{"compound": "the aqueous cleavage of the Si-F bond of Si(SiH3)3-F (a cluster model of silicon after a halogen's etch) by water (helped by NH4⁺)", "system": "3 further explicit waters, etchant at 1 mol/L, an alternative to the lowest path found, associative path", "method": "ωB97M-V/SMD//B3LYP-D4", "remark": "this method missed its lab check", "Gibbs energy barrier at 25 °C (largest rise from the reactants or any minimum reached first) [kJ/mol]": 82.8}
{"compound": "the aqueous cleavage of the Ge-Sn bond of GeF3-SnH3 (a cluster model of GeSn) by F⁻", "system": "3 further explicit waters, etchant at 1 mol/L, an alternative to the lowest path found, associative path", "method": "LC-ωPBE-D3(BJ)/SMD//B3LYP-D4", "remark": "this method missed its lab check; rough, as a constrained structure stands in for a saddle", "Gibbs energy barrier at 25 °C (largest rise from the reactants or any minimum reached first) [kJ/mol]": 138.4}
{"compound": "the aqueous cleavage of the Si-O bond of Si(OH)3-OH by HF", "system": "1 further explicit water, etchant at 1 mol/L, an alternative to the lowest path found, associative path", "method": "LC-ωPBE-D3(BJ)/SMD//B3LYP-D4", "remark": "this method missed its lab check", "Gibbs energy barrier at 25 °C (largest rise from the reactants or any minimum reached first) [kJ/mol]": 83.6}
{"compound": "aqueous-phase Si–N bond breaking by HF in silicon nitride modeled by the Si(NHSiH3)2(NH2)-NHSiH3 cluster", "system": "3 added explicit waters, c(etchant) = 1 mol/L, associative path instead of the lowest path located", "method": "ωB97M-V/SMD//B3LYP-D4", "remark": "this method missed its lab check; ωB97M-V's Si-N barriers are far below those from measured etch rates", "Gibbs energy barrier at 25 °C (largest rise from the reactants or any minimum reached first) [kJ/mol]": 73.1}
{"compound": "aqueous-phase oxidation of GeH(SiH3)2-SiH3 (a cluster representing SiGe) at the Ge-Si bond by the HO2⁻ ion", "system": "stepwise oxidation mechanism, 3 additional explicit waters, etchant concentration 1 mol/L", "method": "ωB97M-V/SMD//B3LYP-D4", "remark": "this method missed its lab check; ωB97M-V's barriers for Ge and SiGe are far above those from measured etch rates", "Gibbs energy barrier at 25 °C (largest rise from the reactants or any minimum reached first) [kJ/mol]": 40.8, "log10 of the Eyring rate per bond in s⁻¹ (25 °C, 1 mol/L of etchant)": 5.7, "log10 of the second-order Eyring rate constant per bond in L mol⁻¹ s⁻¹ (25 °C, dilute limit)": 5.7}
{"compound": "the aqueous cleavage of the Si-C bond of SiF3-CH3 (a cluster model of a low-k organosilicate) by HF2⁻", "system": "1 further explicit water, etchant at 1 mol/L, an alternative to the lowest path found, associative path", "method": "LC-ωPBE-D3(BJ)/SMD//B3LYP-D4", "remark": "this method missed its lab check; with so few waters the separated reactants lie too high, so the etchant seems too reactive", "Gibbs energy barrier at 25 °C (largest rise from the reactants or any minimum reached first) [kJ/mol]": 133.1}
{"compound": "the aqueous cleavage of the Si-O bond of Si(OSiH3)3-OH (a cluster model of SiO2) by H2O2 (keeping its O-O bond)", "system": "3 further explicit waters, etchant at 1 mol/L, associative path", "method": "r2SCAN-D4/SMD//B3LYP-D4", "remark": "this method missed its lab check", "Gibbs energy barrier at 25 °C (largest rise from the reactants or any minimum reached first) [kJ/mol]": 74.5, "log10 of the Eyring rate per bond in s⁻¹ (25 °C, 1 mol/L of etchant)": -0.3}
{"compound": "Si–O bond cleavage in Si(OH)3-OSiH3 (a cluster model of SiO2) by H2SO4 in aqueous solution", "system": "3 additional explicit water molecules, 1 M preassociated etchant, associative pathway", "method": "r2SCAN-D4/SMD//B3LYP-D4", "remark": "this method missed its lab check", "Gibbs energy barrier at 25 °C (largest rise from the reactants or any minimum reached first) [kJ/mol]": 66.5, "log10 of the Eyring rate per bond in s⁻¹ (25 °C, 1 mol/L of preassociated etchant)": 1.1}
{"compound": "Si–Ge hydrolysis (cluster: SiH2(GeH3)-GeH3, model for: SiGe, reagent and solvent: water)", "system": "3 additional explicit water molecules, pure water, direct pathway without an adduct, not the lowest path found", "method": "DLPNO-CCSD(T)/CBS//B3LYP-D4 plus ωB97M-V/SMD solvation", "remark": "this method missed its lab check; rough, as a constrained structure stands in for a saddle; ωB97M-V's barriers for Ge and SiGe are far above those from measured etch rates", "Gibbs energy barrier at 25 °C (largest rise from the reactants or any minimum reached first) [kJ/mol]": 134.6}
{"compound": "aqueous cleavage of the Si-O bond of SiF2-O in the ring SiF2O(SiH2O)4 (a cluster model of SiO2) by HF", "system": "3 added explicit waters, c(etchant) = 1 mol/L, associative path instead of the lowest path located", "method": "LC-ωPBE-D3(BJ)/SMD//B3LYP-D4", "remark": "this method missed its lab check", "Gibbs energy barrier at 25 °C (largest rise from the reactants or any minimum reached first) [kJ/mol]": 47.8}
{"compound": "aqueous cleavage of the Si-O bond of Si(CH3)3-OSi(CH3)2(OSi(CH3)3) by OH⁻", "system": "3 extra explicit H2O, [etchant] = 1 M, associative pathway", "method": "r2SCAN-D4/SMD//B3LYP-D4", "remark": "this method missed its lab check", "Gibbs energy barrier at 25 °C (largest rise from the reactants or any minimum reached first) [kJ/mol]": 88.5, "log10 of the Eyring rate per bond in s⁻¹ (25 °C, 1 mol/L of etchant)": -2.7}
{"compound": "aqueous cleavage of the Si-O bond of Si(CH3)3-OSi(OH)3 (a cluster model of a silylated oxide or low-k film) by HF2⁻ with NH4⁺", "system": "3 additional explicit water molecules, 1 M preassociated etchant, direct pathway without adduct formation", "method": "r2SCAN-D4/SMD//B3LYP-D4", "remark": "this method missed its lab check", "Gibbs energy barrier at 25 °C (largest rise from the reactants or any minimum reached first) [kJ/mol]": 77.7, "log10 of the Eyring rate per bond in s⁻¹ (25 °C, 1 mol/L of preassociated etchant)": -0.8}